- iron mononitride [Cmcm, orthorhombic]: r²SCAN formation energy -0.04 eV per atom
- magnesium hafnium tantalum carbide (MgHf₂Ta₂C₂) [P-3m1, trigonal]: r²SCAN volumetric mass density 11.38 g cm⁻³, energy relative to competing phases 45 meV/atom, energy of cohesion 7.11 eV per atom, density of states at the Fermi level 0.30 per eV per atom
- CaIrO3-type aluminum(III) oxide: HSE computed band gap E_g 6.49 eV; vs lab value: Al2O3 (α, R-3c): band gap 8.8 eV (300 K)
- Hf₂ScAuBa₆Ge₂O₁₈ [I4/mmm, tetragonal]: r²SCAN elastic shear modulus 102 GPa, E 254 GPa
- Sb₃Te₇ [P1, triclinic]: r²SCAN+rVV10 total magnetic moment per atom 0.00 Bohr magnetons per atom
- Nb10V14GaSn7H2 [Cmmm], (100) surface: GGA-PBEsol surface energy γ 2.21 J/m²
- LaNiO3 [R-3c], (11-20) surface: r²SCAN electron work function 5.71 eV
- V3Mn4Ga [Im-3m]: GGA-PBEsol volumetric mass density 7.92 g cm⁻³, energy relative to competing phases 28 meV/atom, density of states at the Fermi level 0.65 per eV per atom
- gallium vanadium fluoride (GaVF₃) [Imma, orthorhombic]: r²SCAN+U formation energy -2.39 eV per atom
- yttrium copper oxide (YCuO₃) [Pnma, orthorhombic]: SCAN average volume per atom 11.2 Å3/atom
- copper vanadium oxide (Cu₄V₃O₈) [R3, rhombohedral]: r²SCAN+U, by a search for non-collinear orders net magnetisation with non-collinear spins allowed 3.00 μB per formula unit
- intermetallic TiSn₂ [Fddd, orthorhombic]: r²SCAN average volume per atom 22.4 Å3/atom
- yttrium cobalt titanium nitride (YCo₃Ti₂N₄) [C2/m, monoclinic]: r²SCAN volumetric mass density 6.24 g cm⁻³, energy relative to competing phases 108 meV/atom, density of states at the Fermi level 0.33 per eV per atom
- intermetallic VPd₂Cu [Pmmm, orthorhombic]: r²SCAN formation energy -0.23 eV per atom
- copper osmium oxide (CuOsO₃) [R-3c, rhombohedral]: r²SCAN+U total magnetic moment per atom 0.00 Bohr magnetons per atom
- intermetallic LuScVFe₃ [P6₃mc, hexagonal], (10-10) face: r²SCAN surface energy γ 1.73 J/m²